DFT results

When a vacancy of O next to a vacancy of O in monoclinic HfO2 (space group P21/c) (on the O site with 4 Hf neighbours at a mean 2.20 Å and the O site with 4 Hf neighbours at a mean 2.20 Å, net spin 0 μB at charge 0 and 1 μB at charge -1, in a metastable form at charge 0) is calculated with HISS (remark: such values missed their lab check), the E_rel (q = 0, from the q = -1 geometry) is 0.76 eV, the Huang–Rhys factor in charge state 0, starting from the geometry of charge state -1 is 22, the effective phonon frequency ħΩ for charge state 0 in the 0/-1 configuration coordinate diagram is 25 meV, the E_rel (q = -1, from the q = 0 geometry) is 0.73 eV, the Huang–Rhys factor in charge state -1, starting from the geometry of charge state 0 is 21 and the effective phonon frequency ħΩ for charge state -1 in the 0/-1 configuration coordinate diagram is 25 meV.